Q: What does r²SCAN give for SrTbAl4 in Imm2 (remark: 4f moments left out; the magnetic order is undecided)?
A: The magnetic moment is 0.11 μB/atom.

Q: What does r²SCAN give for Ti2MoAl in No. 123?
A: The magnetic moment is 0.00 μB/atom.

Q: What does HSE give for gallium(III) nitride?
A: The magnetic moment is 0.00 μB/atom.

Task: estimate the r2SCAN+rVV10 result for GeIrS in No. 29.
Answer: magnetic moment 0.00 μB/atom

Task: estimate the r²SCAN result for LaMgGa in No. 189.
Answer: magnetic moment 0.00 μB/atom

Task: estimate the r²SCAN result for tungsten diiodide dioxide in No. 44.
Answer: magnetic moment 0.00 μB/atom

Q: What does r2SCAN+rVV10 give for HfPd in No. 51?
A: The magnetic moment is 0.00 μB/atom.

Task: estimate the r2SCAN+rVV10 result for YbPt2Pb in Pmma (remark: the magnetic order is undecided).
Answer: magnetic moment 0.00 μB/atom